rev-vdW-DF2//PBE0-D3(BJ) run on the gas-phase reaction Al2(N(CH3)2)6 → 2 Al(N(CH3)2)3 (remark: not checked against measurements) finished: ΔHd at 298 K (dissociation) = 175.1 kJ/mol